RPBE on r2SCAN+rVV10 geometries run on zero-bias MIM junction of FE Hf0.5Zr0.5O2(111) (Pca2_1) with Ru(0001) on both sides, 6 cation planes thick, ordered alloy, hcp Ru strained to fit the film, abrupt single-domain model, polarization counted from cubic fluorite, polarized from bottom to top, with one added O atom just above cation plane 1 from the bottom (by its place in the cubic fluorite), one per 45 Å², neutral cell (remark: not checked against measurements; the defect is spread over several sites) finished: formation energy of the added O (relative to O2 at 0 K, uncorrected) = -1.19 eV